Task: estimate the DD-r2SCANH result for the potassium gold phosphide K₂AuP (Cmcm).
Answer: calculated widest DOS gap near the Fermi level E_F 1.833 eV and calculated E_gap (HOMO-LUMO) 1.833 eV

Task: estimate the HSE06 result for CuHgF5 (C2/m).
Answer: calculated E_gap (HOMO-LUMO) 2.352 eV and max. atomic spin moment m_s 1.286 μB

Task: estimate the PBEsol result for Ag-site Li (Li(Ag)) in intermetallic Mg₃Ag₂Ga₉ (Immm) (16.7% Li substitution).
Answer: D(E) averaged from about 0.4 eV below to about 0.4 eV above E_F 0.311 states/eV per atom

Task: estimate the HSE06 result for the (010) facet of barium manganese fluoride BaMnF₄ (Cmc2₁) (film thickness 22.6 Å) (remark: not the ground state).
Answer: conduction band minimum below the vacuum level 1.31 eV

Task: estimate the rMS-RPBEl result for the (001) intermetallic LaPdSn₂ surface (Cmcm) (film thickness 9.3 Å).
Answer: electron work function 3.84 eV

Task: estimate the HSE06 result for a neutral S monovacancy (V(S)) in baryte (BaSO₄) (periodic cell with 48 atoms).
Answer: calculated E_gap (HOMO-LUMO) 3.257 eV, total magnetic moment per cell 6 μB and max. atomic spin moment m_s 1.560 μB

Task: estimate the r²SCAN result for MgPd7As2Te2 (I4/mmm).
Answer: cell length a 3.944 Å and c-axis lattice parameter 29.35 Å

Task: estimate the r²SCAN result for the (110) surface of Sc2FePt (P4/mmm) (9.0 Å film).
Answer: D(E) averaged from about 0.2 eV below to about 0.2 eV above E_F 0.670 states/eV per atom, spin polarisation near the Fermi level -5.82 % and max. atomic spin moment m_s 2.886 μB